DFT results

* Au1 Ir1 Zr2 in Amm2, 197Au Mössbauer spectrum: r2SCAN Au Mössbauer ΔE$_Q$ 3.56 mm/s, zz component of the Au electric-field-gradient tensor in its principal axis system 33.5 ×10²¹ V/m², Au quadrupolar asymmetry parameter η$_Q$ 0.15
* As2 Au2 K1 Na3 in Pm, 197Au Mössbauer spectrum: r2SCAN Au Mössbauer ΔE$_Q$ -5.14 mm/s, zz component of the Au electric-field-gradient tensor in its principal axis system -47.0 ×10²¹ V/m², Au quadrupolar asymmetry parameter η$_Q$ 0.44
* Mg4Au2Ga in R-3m, 197Au Mössbauer spectrum: r2SCAN Au Mössbauer ΔE$_Q$ -0.08 mm/s, zz component of the Au electric-field-gradient tensor in its principal axis system -0.74 ×10²¹ V/m², Au quadrupolar asymmetry parameter η$_Q$ 0.00
* Ba2 Ir1 Ru1 Si2 in P$\bar{4}$m2, 193Ir Mössbauer spectrum: r2SCAN+rVV10 Ir Mössbauer ΔE$_Q$ 3.70 mm/s, zz component of the Ir electric-field-gradient tensor in its principal axis system 24.0 ×10²¹ V/m², Ir quadrupolar asymmetry parameter η$_Q$ 0.00